Calculated properties

HfZr2 (P6/mmm), -1.5% biaxial strain in the (0001) plane, other dimensions held
functional: r2SCAN
computed band gap: 0.00 eV
experiment: unstrained HfZr2 (phase not stated): band gap = 0 eV (a metal, no gap)

silicon carbide (Imm2, orthorhombic), +1.6% biaxial strain in the (100) plane
functional: GLLB-SC
computed band gap: 1.09 eV
experiment: unstrained SiC (4H, P63mc): band gap = 3.28 eV (300 K)

ordered MgSi0.5Ge0.5As2 (I-4, tetragonal)
functional: mBJ+SOC
computed band gap: 1.71 eV

AlPRu2 (P4/mmm, tetragonal)
functional: vdW-DF2
computed band gap: 0.00 eV